Within r2SCAN+rVV10, ferroelectric orthorhombic (Pca2_1) Hf₀.₅Zr₀.₅O₂(001) sandwiched between RuAl(110) electrodes under short-circuit conditions (8 cation planes thick, ordered alloy, CsCl-type RuAl strained to fit the film, abrupt single-domain model, polarization counted from cubic fluorite, with 1/2 H added for each outermost cation at its top interface, polarized toward the top interface, at the interface that the polarization points away from) (remark: not checked against measurements) is found to have an areal density of contacts from the film's Zr to the electrode's Ru of 6.3 per nm², a shortest length of contacts from the film's Zr to the electrode's Ru of 2.72 Å, a mean length of contacts from the film's Zr to the electrode's Ru of 3.27 Å, an areal density of contacts from the film's Hf to the electrode's Ru of 6.3 per nm², a shortest length of contacts from the film's Hf to the electrode's Ru of 2.77 Å and a mean length of contacts from the film's Hf to the electrode's Ru of 3.32 Å.